{"compound": "gas-phase reaction Ta(NtBu)I3 → Ta(NtBu)I2 + I", "method": "PBE0-D3(BJ)", "Ta-I distance to the leaving ligand in the reactant [Å]": 2.642, "total Wiberg-Mayer bond order to the leaving ligand": 1.03, "relaxed force constant of the bond that breaks [N/m]": 184, "Bader charge on the leaving ligand in the reactant [e]": -0.48, "electronic dissociation energy to unrelaxed fragments [kJ/mol]": 391}
{"compound": "gas-phase reaction TaI5 → TaI4 + I", "method": "PBE0-D3(BJ)", "Ta-I distance to the leaving ligand in the reactant [Å]": 2.693, "total Wiberg-Mayer bond order to the leaving ligand": 1.03, "relaxed force constant of the bond that breaks [N/m]": 134, "Bader charge on the leaving ligand in the reactant [e]": -0.42, "electronic dissociation energy to unrelaxed fragments [kJ/mol]": 290}
{"compound": "the gas-phase reaction TaI2 → TaI + I", "method": "PBE0-D3(BJ)", "remark": "a ground state's spin is unsure", "Ta-I distance to the leaving ligand in the reactant [Å]": 2.628, "total Wiberg-Mayer bond order to the leaving ligand": 1.07, "relaxed force constant of the bond that breaks [N/m]": 180, "Bader charge on the leaving ligand in the reactant [e]": -0.53, "electronic dissociation energy to unrelaxed fragments [kJ/mol]": 433}
{"compound": "gas-phase reaction TaF4I → TaF4 + I", "method": "PBE0-D3(BJ)", "Ta-I distance to the leaving ligand in the reactant [Å]": 2.630, "total Wiberg-Mayer bond order to the leaving ligand": 1.16, "relaxed force constant of the bond that breaks [N/m]": 179, "Bader charge on the leaving ligand in the reactant [e]": -0.39, "electronic dissociation energy to unrelaxed fragments [kJ/mol]": 354}